{"formula": "La2Ru3Ga5", "sg": "Ibam", "xc": "DFT (r2SCAN)", "net moment [μB/atom]": 0.1}
{"formula": "tantalum diphosphide", "sg": "C2/m", "xc": "DFT (r2SCAN)", "colour CIELAB (L*)": 74, "colour CIELAB (a*)": -1, "colour CIELAB (b*)": 2, "colour CIELAB (C*)": 2}
{"formula": "Pd6BiSe2", "sg": "I4mm", "xc": "DFT (r2SCAN)", "reflectance (450 nm) [%]": 53, "reflectance (550 nm) [%]": 58, "reflectance (633 nm) [%]": 59, "reflectance (650 nm) [%]": 58}
{"formula": "NiCoCl4", "sg": "P2/m", "xc": "r²SCAN+U+rVV10", "electron mass (along a) [m_e]": 6.3, "electron mass (along b) [m_e]": 8.8}